According to r2SCAN, Na2SeO4 in Fddd has a m<sub>e</sub>* along b of 0.51 m_e, an electron effective mass m<sub>e</sub>* along the a direction of 0.52 m_e and a m<sub>e</sub>* along c of 0.61 m_e.
At the r2SCAN level, CaScPt2Ga2 in P-3m1 shows a stiffness matrix element C<sub>11</sub> of 186 GPa, a stiffness matrix element C<sub>12</sub> of 105 GPa, a stiffness matrix element C<sub>13</sub> of 55.9 GPa, a stiffness matrix element C<sub>33</sub> of 84.5 GPa, a stiffness matrix element C<sub>44</sub> of 27.7 GPa and a stiffness matrix element C<sub>14</sub> of 1.5 GPa.
According to r2SCAN, Ca2Pd2Ag in Immm has a DOS(E<sub>F</sub>) of 0.30 per eV per atom.
At the r2SCAN level, Au<sub>4</sub>Cu<sub>4</sub>Pt in I4/mmm shows an average partial charge on platinum by Bader partitioning of -0.42 e, an average partial charge on copper by Bader partitioning of 0.36 e and an average partial charge on gold by Bader partitioning of -0.26 e.
At the r2SCAN+SOC level, VSrCsS<sub>4</sub> in P2<sub>1</sub>/m shows a r2SCAN gap with SOC of 1.70 eV.
According to r2SCAN+U, Co<sub>3</sub>As<sub>2</sub>O<sub>8</sub> in I-4 has a μ<sub>0M</sub> of 0.079 T.
At the r2SCAN level, Zr<sub>2</sub>ZnCaN<sub>4</sub> in Cmcm shows an enthalpy of formation of -1.40 eV per atom.
According to r2SCAN+rVV10, P<sub>4</sub>O<sub>3</sub>S<sub>6</sub> in P2<sub>1</sub>/m has an average partial charge on phosphorus by Bader partitioning of 2.32 e, an average partial charge on oxygen by Bader partitioning of -1.58 e and an average partial charge on sulfur by Bader partitioning of -0.76 e.
At the r2SCAN level, Y3AmS6 in P21/m shows an average partial charge on yttrium by Bader partitioning of 2.04 e, an average partial charge on americium by Bader partitioning of 1.79 e and an average partial charge on sulfur by Bader partitioning of -1.32 e.
At the r2SCAN level, BiMgSc<sub>2</sub> in P4/mmm shows an imaginary dielectric function ε<sub>2</sub> (interband only) at 3 eV of 14 and an imaginary dielectric function ε<sub>2</sub> (interband only) at 5 eV of 7.2.
At the r2SCAN+rVV10 level, C<sub>14</sub>H<sub>12</sub>F<sub>2</sub>N<sub>6</sub>O<sub>2</sub>S in P-1 shows a 2p orbital population per N atom (occupied states) of 3.5, a band center ε_2p − E<sub>VBM</sub> of occupied N states of -4.34 eV, a 3p orbital population per S atom (occupied states) of 1.5, a band center ε_3p − E<sub>VBM</sub> of occupied S states of -7.47 eV, a 2p orbital population per F atom (occupied states) of 5.3 and a band center ε_2p − E<sub>VBM</sub> of occupied F states of -5.77 eV.
According to r2SCAN+rVV10, Tl3RuBr7 in P1 has an effective electron mass along a direction 8° from [010] of 1.0 m_e and a conduction-band effective mass 17° off the bc-plane normal of 2.2 m_e.